Calculated properties

We ran LAK on Mo4GaC2As (space group P-6m2, no. 187) and found that its density of states within about 0.2 eV of the Fermi level is 0.581 states/eV per atom. When BaCu4As2 (space group Cmmm) (at 10 GPa) is calculated with r²SCAN, the density of states within about 0.2 eV of the Fermi level is 0.352 states/eV per atom. We ran r2SCAN+D3(BJ) on Hf2SnS2Se4 (space group P3m1) (remark: without LO-TO splitting) and found that its top optical phonon is 331 cm-1. We ran rev-vdW-DF2 on Cs3RbLi2P2 (space group Pm, no. 6) (uniaxial strain ε = +3% along [100]) and found that its energy relative to the unstrained cell is 0.695 meV/atom and its uniaxial stress, positive in tension is 0.207 GPa. We ran TPSS on V2MoAu (space group P4/mmm, no. 123) (lattice fixed to that of Ti2MoAu) and found that its density of states within about 0.2 eV of the Fermi level is 1.243 states/eV per atom and its mean Fermi velocity is 2.415 10⁵ m/s. When MgTaVO2F8 (space group Cm, no. 8) is calculated with rVV10, the shear modulus (Hill average) is 9.45 GPa, the Young's modulus (Hill average) is 25.34 GPa and the Poisson's ratio (Hill average) is 0.341. When Cs2RbIr3S6 (space group Cm, no. 8) is calculated with LDA, the energy of formation is -0.9 eV/atom. We ran GGA-PBEsol on SnC4Si (space group P1, no. 1) (remark: doubtful: the cells may differ in a second way, such as a distortion that only some of them made, so their differences needn't come from the stated change) and found that its volume is 11 Å³/atom.